First-principles data

crystal; space group; functional; DOS at the Fermi level [per eV per atom]
Ga2Ag2Sr; P4/nmm; r2SCAN; 0.46
Ni2Er5Te2; Cmcm; r2SCAN; 0.78
Rh5TaMg4; P4/mmm; r2SCAN; 0.38
RhMoNb2; P4/mmm; r2SCAN; 0.79
Sr4Ba11; P4_2/mnm; r2SCAN; 1.05
PdPt15Cu4; P4/mmm; r2SCAN; 0.85
Ca2Ni3Ga5; Ibam; r2SCAN; 0.43
ZnNi8Zr3; R3m; r2SCAN; 0.63
CoAgLiCl6; C2/c; r2SCAN+U; 0.36
GaBa3As; C2/m; r2SCAN+rVV10; 0.21
Nb8HfB12; Immm; r2SCAN; 0.24
AlInAg2Pd2Hf2; P-4m2; r2SCAN; 0.36
Ce2Ni7; P63/mmc; r2SCAN; 1.12
Fe9Nb2Zr; R-3m; r2SCAN; 0.65
CuRh4Ti3; P4/mmm; r2SCAN; 0.65
Pt4Ca2LiGe3; P-4m2; r2SCAN; 0.51